First-principles data

amorphous Zr0.53Mg0.47O0.612N0.612 by r2SCAN with HSE06's shift (remark: a learned potential made the glass) => theoretical Tauc band gap 3.33 eV, refractive index at 633 nm 2.316
amorphous Si0.69Al0.31O1.532N0.209 by HSE (remark: a learned potential made the glass) => theoretical band gap including tail states 4.95 eV
amorphous Si50Ge10Se40 by r2SCAN with HSE06's shift (remark: a learned potential made the glass; this method failed a lab check: Tauc gap, between like materials) => theoretical Tauc band gap 1.50 eV
amorphous Hf78Si9Ge5Te8 oxide by r2SCAN with HSE06's shift (remark: a learned potential made the glass) => theoretical Tauc band gap 4.54 eV, refractive index at 633 nm 2.034
amorphous Ga18Ge14As5Te63 by r2SCAN+rVV10 (remark: a learned potential made the glass) => mass density (ρ) 5.401 g/cm³, Young's modulus of elasticity 23.8 GPa, CN_avg 2.89, average bond length d_avg 2.669 Å, formation energy relative to the pure elements -0.0943 eV per atom
amorphous Hf55Al26Ba19 oxide by r2SCAN+rVV10 (remark: a learned potential made the glass) => mass density (ρ) 7.115 g/cm³, Young's modulus of elasticity 105 GPa, cation coordination number (mean) 6.04, average bond length d_avg 2.223 Å, formation energy relative to the pure elements -3.54 eV per atom
amorphous Hf69Lu24Zr7 oxide by r2SCAN+rVV10 (remark: a learned potential made the glass) => mass density (ρ) 9.012 g/cm³, Young's modulus of elasticity 134 GPa, cation coordination number (mean) 6.40, average bond length d_avg 2.141 Å, formation energy relative to the pure elements -3.73 eV per atom
amorphous Ge21Sb11Se68 by r2SCAN+rVV10 (remark: a learned potential made the glass) => mass density (ρ) 4.431 g/cm³, Young's modulus of elasticity 15.2 GPa, CN_avg 2.54, average bond length d_avg 2.443 Å, formation energy relative to the pure elements -0.181 eV per atom